DFT results

Q: What does r2SCAN give for a neutral vacant Al site (VAl) in Al2CrIr (Fm-3m) (32 atoms per supercell, pure elements as reference)?
A: The formation energy is 1.75 eV.

Task: estimate the SevenNet-0 (machine-learned potential) result for a neutral Ni antisite on the Co site (NiCo) in CoMoNi2Si5 (I-4m2) (45 atoms per supercell, pure elements as reference).
Answer: formation energy 0.22 eV

Q: What does PBEsol give for neutral Ar at an interstitial site (Ar_i) in Na2ZrF6 (sodium hexafluorozirconate) (P-31m) (27 atoms per supercell, pure elements as reference)?
A: The formation energy is 1.75 eV.

Q: What does PET-OMat-S (machine-learned potential) give for a neutral P antisite on the Ni site (PNi) in Ni2P2U (I4/mmm) (25 atoms per supercell, pure elements as reference)?
A: The formation energy is 1.92 eV.

Task: estimate the PBEsol result for a neutral Rh antisite on the La site (RhLa) (9-fold site) in Ge5La8Rh (I-4) (28 atoms per supercell, pure elements as reference).
Answer: formation energy 1.36 eV

Q: What does TM give for a neutral vacant Hf site (VHf) in HfInRhRu (F-43m) (32 atoms per supercell, pure elements as reference) (remark: doubtful: it includes the strain energy of another functional's geometry)?
A: The formation energy is 5.41 eV.

Task: estimate the PBEsol result for a neutral vacant Bi site (VBi) (site 1 of 4) in Bi9CaLa2 (P4/mmm) (24 atoms per supercell, pure elements as reference).
Answer: formation energy 0.55 eV

Task: estimate the HSE06 result for a neutral Ar interstitial in ScSb (P63/mmc) (32-atom cell, Sb-rich) (remark: doubtful: it includes the strain energy of another functional's geometry).
Answer: formation energy 6.86 eV